First-principles data

At the PBEsol on rescaled r2SCAN geometries level, an isolated 0.75 nm thick (100) slab of cubic IrAl (space group Pm-3m) (5 atomic layers, symmetric Al termination) shows an electronic density of states at the Fermi energy, N(EF) of 0.457 states/(eV atom).

At the scalar-relativistic PBE0 level, the beryllium–gallium neutral-atom pair in isolation (lowest state found, referenced to the free atoms) (remark: not checked against measurements) shows a potential energy of interaction with the atoms 1.4 Å apart of 5.563 eV, a potential energy of interaction with the atoms 1.5 Å apart of 3.568 eV, a potential energy of interaction with the atoms 1.6 Å apart of 2.198 eV, a potential energy of interaction with the atoms 1.8 Å apart of 0.714 eV, a potential energy of interaction with the atoms 2 Å apart of -0.268 eV and a potential energy of interaction with the atoms 2.2 Å apart of -0.660 eV.